First-principles data

Calculations on cubic Ta (Im-3m) (relaxed [100] tensile loading at a fixed hydrostatic pressure of 4 GPa, with the pressurized crystal as the stress and strain reference) with r²SCAN yield a distance between the Ta-Ta neighbours that the load stretches most (at 12.5% tensile strain) of 3.692 Å, a distance between the Ta-Ta neighbours that the load stretches most (at 15% tensile strain) of 3.774 Å, a distance between the Ta-Ta neighbours that the load stretches most (at 16.5% tensile strain) of 3.822 Å, a distance between the Ta-Ta neighbours that the load stretches most (at 17.5% tensile strain) of 3.856 Å, a distance between the Ta-Ta neighbours that the load stretches most (at 18.1% tensile strain) of 3.877 Å and a distance between the Ta-Ta neighbours that the load stretches most (at 18.8% tensile strain) of 3.897 Å.